First-principles data

With r²SCAN, we obtain for TiNb7N12 (Pm, #6) a mean atomic volume of 9.9 Å³ per atom. With r²SCAN, from the Fermi surface, we obtain for half-Heusler NbCoSb (F-43m, #216) an average plasma frequency of 3.02 eV.